{"compound": "one S atom on free-standing monolayer h-BN with a divacancy", "system": "at the transition state for passing through", "method": "r2SCAN+rVV10", "remark": "bonds of the sheet break open; the top is no saddle, but the path's highest minimum", "sheet deformation energy [eV]": 1.51, "total magnetic moment [μB]": 0.00}
{"compound": "intermediate in the aqueous cleavage of the Hf-O bond of Hf(OH)3-OAl(OH)2(H2O) (a cluster model of doped or mixed HfO2) by HCl", "system": "3 further explicit waters, etchant at 1 mol/L, its parts already together, a path on which the metal first binds the new group; at this point: with the bond whole and a new group other than water on the metal", "method": "ωB97M-V/SMD//B3LYP-D4", "Hf(central)–O(leaving) Wiberg index": 0.43, "IAO charge on the central Hf atom [e]": 1.63, "q_IAO(leaving O) [e]": -0.84, "Wiberg bond index (WBI) for the new Hf-Cl bond": 0.73}
{"compound": "reaction Ru(CH3)Cp(CO)2* + O* → Ru(CH3)(CO)2* + cyclo[CH(O)CHCHCHCH]* on Ru(0001)", "method": "RPBE//rev-vdW-DF2", "remark": "this method puts whole depositions too far uphill", "reaction energy for separately adsorbed reactants and products [eV]": 0.57}
{"compound": "H-transfer step from adsorbed CH2CH2I to the Ir(111) surface, CH2CH2I* → CH2CHI* + H*", "method": "rev-vdW-DF2", "remark": "this method missed its lab check", "barrier height from the adsorbed reactant to the transition state [eV]": 1.22}
{"compound": "amorphous Ga-Zn-O with Ga:Zn = 2:1", "system": "O atom (bonded to 2 Ga and 2 Zn at 1.87 to 2.09 Å), non-defective cell, melt-quench realization 2", "method": "r2SCAN with semicore states", "remark": "such values missed their lab check; a learned potential made the glass", "¹⁷O C_Q [MHz]": 3.50}
{"compound": "gas-phase dissociative electron attachment e⁻ + Nb(NtBu)Cl3 → Nb(NtBu)Cl2⁻ + Cl", "method": "r2SCAN-D4//ωB97X-D3(BJ)", "remark": "not checked against measurements; a ground state's spin is unsure", "minimum energy thermochemically required for the reaction at 0 K [eV]": 3.10}
{"compound": "germanium (Ge)", "space_group": "Fd-3m", "system": "uniaxial tension along [100] superimposed on a constant hydrostatic pressure of 8 GPa, other stress components relaxed, stress and strain relative to the hydrostatic state", "method": "r²SCAN", "σ_true (tension, ε = 15%) [GPa]": 17.7, "σ_true (tension, ε = 17.5%) [GPa]": 19.7, "σ_true (tension, ε = 20%) [GPa]": 21.2}
{"compound": "CN/NiSi(010) adlayer (Ni/Si-terminated substrate, axes b < a < c)", "system": "periodic surface cell of 1.16 square nanometres", "method": "rev-vdW-DF2", "remark": "not checked against measurements; the surface itself rearranges", "average formation energy per adsorbate at a coverage of 3.5 nm⁻², relative to gas-phase CH4, NH3 and H2 [eV]": 2.06}